At the r²SCAN level, Fe₃Ni₈ (#12) shows a shear elastic modulus of 96 GPa and a Young modulus of 249 GPa.

At the r²SCAN level, the (1 1 4) surface of TiBe₄ (#139) shows a specific surface energy of 2.48 J m-2.

According to r²SCAN, Mn₇Fe (#225) has a calculated band gap of 0.00 eV.

At the RPBE level, the (0 0 1) surface of Sc₄Sb₃Te (#65) (slab: large) shows an Ead of O using RPBE of -2.46 eV.

According to r²SCAN, Y₅Ge₆ (#65) has a net magnetic moment μ of 0.00 μ_B/atom.

At the r2SCAN+rVV10 level, corundum-type V2O3 (R-3c) shows a heat of formation of -2.70 eV per atom. As measured, it has a formation enthalpy of -1219 kJ/mol (298 K).

At the r2SCAN+rVV10 level, Sr₈Cu₄Mn₆O₁₅S₄ (#12) shows a crystal density of 5.38 g/cm^3, a formation energy with respect to competing phases of 19 meV/atom, a cohesive energy (E_coh) of 5.19 eV per atom and an electronic density of states at the Fermi level N(EF) of 0.06 per eV per atom.

According to r2SCAN+rVV10, Rb8Na (I4/mmm) has a shear elastic modulus of 1 GPa and a Young modulus of 3 GPa.